HSE06 ΔSCF on r2SCAN+rVV10 geometries gives a surface O atom (bonded to Si, and to Si of the adsorbate; 0.3 Å below the adsorbate-free surface's top heavy atom) beside the adsorbed product of the step O-SiMe3* + H2O2 → O-SiMe2(OMe)* + H2O (earlier: SiMe3(NMe2) binds at O-H and loses NMe2 as HNMe2) on α-cristobalite SiO2(101) with 4.9 single silanols per nm² (coverage 0.61 per nm²) (remark: its lab check passed, but had no case like this; the product may have lower forms) a core-level O 1s binding energy (from the vacuum level of the adsorbate-free surface, calibrated to one measured line) of 537.62 eV and a core-level O 1s binding-energy shift (relative to the substrate's own line) of -0.33 eV.